[RPA@r2SCAN] PdPtTe2 in C2/m, no. 12 (remark: doubtful: it includes the strain energy of another functional's geometry): excess enthalpy over a mechanical mixture of P63/mmc PdTe and P63/mmc PtTe = -21.42 meV per atom
[r2SCAN] Ba2MgInAu4Zn4 in C2/m: cell volume per atom = 22.8 Å3/atom
[HSE06] BaIn2PbCl6 in R3, no. 146: wavenumber of the lowest-lying optical phonon at the Brillouin zone centre (negative if imaginary) = 32.55 cm⁻¹
[HSE06] BaMgRh2N2 in P4/mmm, no. 123: bulk modulus = 98 GPa
[PBEsol] ZnCu3 in Fm-3m: calculated band gap Eg = 0.00 eV
[PET-OMAD-S (machine-learned potential)] MgZnCd5Te7 in Cm, no. 8, under 2 GPa: cell volume per atom = 31.7 Å3/atom
[optB88-vdW] Ge5Si in P21, no. 4 (remark: doubtful: it includes the strain energy of another functional's geometry): formation enthalpy = 0.17 eV per atom
[MS1] InVO4 in I41/a: formation enthalpy = -2.06 eV per atom
[r2SCAN+SOC] K4Sr4AsPBi2 in I4mm, no. 107: electron band mass = 0.22 m0
[LDA] MgMoAu2 in P4/mmm, no. 123: formation enthalpy = -0.14 eV per atom
[PBEsol] CaAsH in P21/m, no. 11: bulk modulus = 42 GPa
[PET-OMat-S (machine-learned potential)] Ta4Ni3 in P6/mmm, no. 191: cell volume per atom = 14.8 Å3/atom